DFT results

Within r²SCAN+rVV10, rock-salt MgO(100) with a cubic ScPdSb(100) overlayer is found to have a work of separation W_sep of 0.606 J m-2, a shortest interatomic distance across the interface of 2.34 Å and an interface dipole potential of 0.919 eV. fcc Cu(110) with a cubic FeCo(110) overlayer was studied in r²SCAN+rVV10, where its work of separation W_sep equals 3.46 J m-2, its shortest interatomic distance across the interface equals 2.39 Å and its work function of FeCo minus that of Cu equals 0.368 eV. Within r²SCAN+rVV10, Im-3m Ta(110) on I4/mcm CsN3(112) (remark: this method failed a lab check: work of separation) is found to have a work of separation W_sep of 2.55 J m-2. Within r²SCAN+rVV10, Pm-3m ScF3(100) on P63/mmc WSe2(0001), fit 2 is found to have a work of separation W_sep of 0.113 J m-2, a shortest interatomic distance across the interface of 2.98 Å and an interface dipole potential of -0.361 eV. trigonal CaCd2Sb2(0001) with a tetragonal InGaP2(100) [zincblende (110)] overlayer was studied in r²SCAN+rVV10, where its work of separation W_sep equals 0.815 J m-2, its shortest interatomic distance across the interface equals 2.50 Å and its interface dipole potential equals 0.564 eV. Within r²SCAN+rVV10, F-43m GaN(110) on P213 FeSi(110) is found to have a work of separation W_sep of 3.10 J m-2, a shortest interatomic distance across the interface of 1.74 Å and an interface dipole potential of -1.02 eV. orthorhombic TiSi(110) with a hexagonal NiAs(10-10) overlayer was studied in r²SCAN+rVV10, where its work of separation W_sep equals 2.66 J m-2, its shortest interatomic distance across the interface equals 2.30 Å and its work function of NiAs minus that of TiSi equals 0.969 eV. Within r²SCAN+rVV10, P-3m1 SrZn2As2(0001) on P-3m1 MgI2(0001), fit 2 is found to have a work of separation W_sep of 0.243 J m-2, a shortest interatomic distance across the interface of 3.34 Å and an interface dipole potential of 0.412 eV.